## Nb [Im-3m], Ga migration by the vacancy mechanism, path: the lowest for long-range travel, on Nb's site, paired with a vacancy of Nb
DFT-PBEsol results
remark: this method makes the host too soft in shear; an unconfirmed saddle; this method missed its lab check
strain derivative of the migration barrier for biaxial strain in the (110) plane (tensile positive), minimum over orientations: -42 meV/%
highest slope of migration energy vs. tensile biaxial strain in the (110) plane among hop orientations: 22 meV/%
dE_m/dε (uniaxial stress ∥ [100], tensile ε > 0): -6 meV/%